At the DFT (PBEsol) level, zirconium-site tantalum (Ta_Zr) (8-fold site) in Rh3MnZr4 [P4/mmm] (site fraction 1/16) shows a density of states within about 0.4 eV of the Fermi level of 0.815 states/eV per atom. At the HSE06 hybrid DFT level, neutral antisite palladium on the bismuth sublattice (Pd_Bi) in BiPd3Ca [Imma] (periodic cell with 30 atoms) shows a density of states within about 0.4 eV of the Fermi level of 0.340 states/eV per atom. At the HSE06 hybrid DFT level, selenium-site tellurium (Te_Se) in TiSe [P-6m2] (site fraction 1/18) shows a density of states within about 0.4 eV of the Fermi level of 0.175 states/eV per atom. At the r2SCAN meta-GGA level, PbFe [P6/mmm] shows a density of states within about 0.4 eV of the Fermi level of 0.538 states/eV per atom, a spin polarisation near the Fermi level of -22.26 % and a largest spin moment on one atom of 2.659 μB. At the rMS-RPBEl level, sulfur-site iodine (I_S) (site 3 of 6) in SnTaHfS6 [P3m1] (site fraction 1/24) shows a density of states within about 0.4 eV of the Fermi level of 0.323 states/eV per atom. At the r2SCAN meta-GGA level, Hf substituting for Ti in Ti2TaSn [P42/mmc] (1 in 16) shows a density of states within about 0.4 eV of the Fermi level of 1.304 states/eV per atom. At the DFT (PBEsol) level, neutral oxygen at an interstitial site (O_i) in Pt14FeTa [P4/mmm] (periodic cell with 32 atoms) shows a density of states within about 0.4 eV of the Fermi level of 1.004 states/eV per atom, a spin polarisation near the Fermi level of -3.73 %, a net spin moment of the cell of 8.854 μB and a largest spin moment on one atom of 3.259 μB. According to DFT-LDA, Mg2Ir2LiZn3 [C222] has a density of states within about 0.4 eV of the Fermi level of 0.356 states/eV per atom. According to MVS, carbon-site nitrogen (N_C) in Ta2CSeTe [P3m1] (site fraction 1/7) has a density of states within about 0.4 eV of the Fermi level of 0.231 states/eV per atom. According to DFT (PBEsol), Pt3RhSc3 [R-3] has a density of states within about 0.4 eV of the Fermi level of 0.499 states/eV per atom, a shear modulus (Hill average) of 27.73 GPa, a Young's modulus (Hill average) of 78.36 GPa, an elastic constant C11 of 193.9 GPa, an elastic constant C12 of 136.0 GPa and an elastic constant C13 of 107.7 GPa. At the r2SCAN meta-GGA level, a neutral vacant aluminum site (Va_Al) (12-fold site) in Al5RhTi [P4/mmm] (periodic cell with 28 atoms) shows a density of states within about 0.4 eV of the Fermi level of 0.357 states/eV per atom. According to HISS, SnGa3Cu4La2 [P-4m2] has a density of states within about 0.4 eV of the Fermi level of 0.409 states/eV per atom. According to WC, ZnPdTi2 [I4/mmm] has a density of states within about 0.4 eV of the Fermi level of 1.146 states/eV per atom. According to TM, Ta substituting for Y in Y2IrPt3Al4 [P-4m2] (1 in 8) has a density of states within about 0.4 eV of the Fermi level of 0.544 states/eV per atom. At the vdW-DF3-opt1 level, SrMg4Ge3 [P4/mmm] shows a density of states within about 0.4 eV of the Fermi level of 0.190 states/eV per atom. At the DFT-LDA level, 1T-HfTe2 [P-3m1] shows a density of states within about 0.4 eV of the Fermi level of 0.271 states/eV per atom. According to r2SCAN+SOC, Zn4Au11Pt [R3m] (remark: doubtful) has a density of states within about 0.4 eV of the Fermi level of 0.342 states/eV per atom. According to optPBE-vdW, Rh2Ta [C2/m] has a density of states within about 0.4 eV of the Fermi level of 1.145 states/eV per atom. At the HSE06 hybrid DFT level, a neutral vacant tantalum site (Va_Ta) in TaZr4N4 [I4/m] (periodic cell with 36 atoms) shows a density of states within about 0.4 eV of the Fermi level of 0.255 states/eV per atom. According to v2-sregTM, GaLa3O [P4/mmm] has a density of states within about 0.4 eV of the Fermi level of 0.895 states/eV per atom. At the r2SCAN meta-GGA level, niobium-site tantalum (Ta_Nb) in Au2Nb [P6/mmm] (site fraction 1/9) shows a density of states within about 0.4 eV of the Fermi level of 0.342 states/eV per atom. At the DFT-LDA level, Hf2Zn3Ga [Fmmm] shows a density of states within about 0.4 eV of the Fermi level of 0.456 states/eV per atom. According to DFT (PBEsol), YCu2Al3 [P6/mmm] has a density of states within about 0.4 eV of the Fermi level of 0.283 states/eV per atom. At the r2SCAN+SOC level, a neutral Pt vacancy in Ti6PtSn [Pm-3] (32-atom cell) shows a density of states within about 0.4 eV of the Fermi level of 1.136 states/eV per atom.